DFT results

- Co3 Cu1 Pt4(110) surface (P4/mmm), slab thickness = 3.8 Å: HSE06 hybrid DFT (remark: doubtful: the cells may be in different spin or electronic states, so their differences needn't come from the stated change) work function 5.04 eV
- Ga4 Mg1 Sr1(11$\bar{2}$0) surface (P6/mmm), slab thickness = 9.1 Å: DFT (PBEsol) work function 3.69 eV
- Ga6 Sc1 Y2(10$\bar{1}$0) surface (P6/mmm), slab thickness = 6.3 Å: HSE06 hybrid DFT work function 4.37 eV
- Bi2 S1 Sc2 Sr2(100) surface (I4/mmm), slab thickness = 7.3 Å: DFT (PBEsol) work function 3.08 eV